Computed values

LAK with a full core hole on r²SCAN geometries predicts that an O atom (neighbours Ga at 1.89 Å (which has 5 O), Zn at 2.11 Å (4 O), In at 2.18 Å (6 O), In at 2.20 Å (6 O)) in InGaZnO$_4$ in the amorphous phase (defect-free, quenched sample 4, 1 eV broadening, energy scale calibrated to ZnO's measured peak) (remark: such values missed their lab check; a learned potential made the glass) has an onset energy of the oxygen K-edge NEXAFS spectrum at the 0.25 Mb level of 531.83 eV, an O K-edge XAS centroid (528–548 eV) of 538.70 eV, a X-ray absorption peak energy E$_p$ (O K edge, 1st of 2 peaks) of 534.0 eV and an O K-edge absorption peak energy (2nd of 2 peaks) of 539.1 eV.